Calculated properties

- EuAmZrTiO$_{6}$ (space group F$\bar{4}$3m): r²SCAN+U DOS at E$_{F}$ 0.12 per eV per atom
- Sc3ZrCu2 (space group P4/mmm): r2SCAN (remark: metallic, and in good metals electrons carry most of the heat) Pugh's ratio B/G 1.97, v$_{l}$ 5.24 km s⁻¹, transverse wave speed c$_{T}$ 2.88 km s⁻¹, mean sound speed 3.21 km s⁻¹, T$_{Debye}$ 357 K, minimal lattice thermal conductivity (k$_{min}$) 0.85 W/m-K
- EuAlTaO$_{5}$ (space group C2/c): r2SCAN magnetization 0.77 T
- Cs$_{4}$Y$_{3}$NpTe$_{8}$ (space group R$\bar{3}$m): r²SCAN+rVV10 energy separation between the spin-up and spin-down valence band maxima 0.64 eV, energy separation between the spin-up and spin-down conduction band minima 0.09 eV
- C$_{3}$H$_{5}$N$_{4}$NaO$_{6}$ (space group P2$_{1}$/c): HSE06 computed VBM–CBM gap 4.64 eV
- Y$_{6}$Sb$_{3}$AsS$_{2}$ (space group C2/m): r²SCAN+rVV10 magnitude of the S quadrupole coupling constant 2.36 MHz, highest zero-field quadrupole resonance frequency of the S nuclei 1.18 MHz
- Sc$_{7}$Cl$_{12}$ (space group R3): HSE06 highest Sc on-site moment magnitude within atom-centered spheres 0.51 Bohr magnetons
- Sr$_{3}$RhIn$_{3}$Ge$_{2}$ (space group P$\bar{6}$2m): r2SCAN incompressibility 56 GPa
- Cu$_{6}$GaSn (space group P$\bar{6}$m2): r2SCAN ρλ along the worst axis 8.89 ×10⁻¹⁶ Ω m²
- GdAlH6 (space group R-3m): r2SCAN E$_{hull}$ 14 meV/atom, cohesive energy (E$_{coh}$) 3.06 eV/atom, mass density 4.58 g/cm³
- BaSrPb (space group Pnma): r2SCAN ΔH$_{f}$ -0.76 eV/atom
- LaTaSe$_{3}$ (space group C2/m): r2SCAN ΔH$_{f}$ -1.52 eV/atom
- Ti$_{5}$NbGa$_{3}$ (space group P6$_{3}$/mcm): r2SCAN ΔH$_{f}$ -0.47 eV/atom
- Au2Ga2Sn (space group P63/mmc): r2SCAN 11 component of the elastic stiffness tensor in Voigt notation 115 GPa, 12 component of the elastic stiffness tensor in Voigt notation 81.5 GPa, 13 component of the elastic stiffness tensor in Voigt notation 59.2 GPa, 33 component of the elastic stiffness tensor in Voigt notation 160 GPa, 44 component of the elastic stiffness tensor in Voigt notation 29.7 GPa
- LaZn$_{2}$InAl (space group I$\bar{4}$m2): r2SCAN absorption cross section per unit volume of a small sphere in water from 400 to 700 nm 12 μm²/μm³, absorption cross section per unit volume of a small sphere in water from 700 to 1350 nm 4.8 μm²/μm³
- PdPtBi (space group C2/m): r2SCAN palladium 4d density of states at the Fermi energy per eV per palladium atom 0.28, platinum 5d density of states at the Fermi energy per eV per platinum atom 0.45, bismuth 6s density of states at the Fermi energy per eV per bismuth atom 0.041, bismuth 6p density of states at the Fermi energy per eV per bismuth atom 0.41
- Fe$_{3}$IrPt$_{4}$ (space group Pmma): r2SCAN number of electrons in occupied 3d states per Fe atom 6.5, barycentre of the filled part of the Fe 3d band referenced to the Fermi energy -3.41 eV, number of electrons in occupied 5d states per Ir atom 8.0, barycentre of the filled part of the Ir 5d band referenced to the Fermi energy -3.34 eV, number of electrons in occupied 5d states per Pt atom 9.0, barycentre of the filled part of the Pt 5d band referenced to the Fermi energy -3.90 eV
- TiVMoMn (space group P4mm): r2SCAN DOS at E$_{F}$ 1.16 per eV per atom
- Sc$_{2}$SeS (space group R$\bar{3}$m): r2SCAN real permittivity ε′ at 633 nm -6.4, imaginary relative permittivity (2nk) at 633 nm 7.1
- Hf$_{2}$VFe$_{3}$ (space group R$\bar{3}$m): r2SCAN Hf-projected spin moment magnitude from a calculation with spin-orbit coupling 0.33 Bohr magnetons, V-projected spin moment magnitude from a calculation with spin-orbit coupling 1.16 Bohr magnetons, Fe-projected spin moment magnitude from a calculation with spin-orbit coupling 2.28 Bohr magnetons, total spin mag. moment incl. SO coupling 3.90 μB per formula unit
- Sr$_{3}$LuFeO$_{6}$ (space group R$\bar{3}$c): r²SCAN+U computed VBM–CBM gap 2.40 eV
- K2BaBiH (space group P4/mmm): r²SCAN+SOC SOC-induced valence-band spin splitting 0.00 meV, valence-band spin-splitting constant 0.00 eV Å, spin splitting of the conduction band 0.00 meV, SOC-induced spin-splitting parameter α (conduction band) 0.00 eV Å
- Ca2RhPt3Si4 (space group P-4m2): r2SCAN imaginary part of the interband dielectric function at 3 eV 7.3, imaginary part of the interband dielectric function at 5 eV 6.0
- Ca6Mg3Al (space group P21/m): r2SCAN calcium 3d density of states at the Fermi energy per eV per calcium atom 0.68, aluminum 3p density of states at the Fermi energy per eV per aluminum atom 0.73
- GdHPo (space group P$\bar{6}$m2): r2SCAN E$_{hull}$ 0.0 meV/atom, cohesive energy (E$_{coh}$) 3.95 eV/atom, mass density 9.51 g/cm³, formation energy per atom including spin-orbit coupling -1.043 eV/atom
- Rb$_{3}$K$_{3}$CoF$_{8}$ (space group R$\bar{3}$m): r²SCAN+U magnetization 0.11 T
- ZnK3B5O10 (space group P2_1/c, no. 14): r2SCAN effective hole mass along a direction tilted 12° from the normal to the b–c plane 9.2 m₀, m$_{h}$ at 12° to [001] 11 m₀, hole effective mass along the b axis 42 m₀
- MoRh$_{5}$Ga$_{4}$ (space group P4/mmm): r2SCAN mean Bader effective charge Q$_{B}$ of Mo 0.77 e, mean Bader effective charge Q$_{B}$ of Rh -0.68 e, mean Bader effective charge Q$_{B}$ of Ga 0.66 e
- Y5Rh2In (space group I4/mcm): r2SCAN yttrium 4d density of states at the Fermi energy per eV per yttrium atom 0.91, rhodium 4d density of states at the Fermi energy per eV per rhodium atom 0.31, indium 5s density of states at the Fermi energy per eV per indium atom 0.016, indium 5p density of states at the Fermi energy per eV per indium atom 0.58
- TlCuMn$_{2}$Cl$_{6}$ (space group C2/c): r²SCAN+U+rVV10 mean Bader effective charge Q$_{B}$ of Tl 0.77 e, mean Bader effective charge Q$_{B}$ of Cu 0.68 e, mean Bader effective charge Q$_{B}$ of Mn 1.41 e, mean Bader effective charge Q$_{B}$ of Cl -0.71 e
- MgPaUO$_{6}$ (space group P$\bar{3}$1c): HSE06 computed VBM–CBM gap 3.73 eV
- La$_{7}$GeBi$_{2}$N$_{2}$ (space group I4/mmm): r²SCAN+rVV10 nearest-neighbour La–N distance 2.42 angstrom, nearest-neighbour La–Ge distance 3.41 angstrom, nearest-neighbour La–Bi distance 3.42 angstrom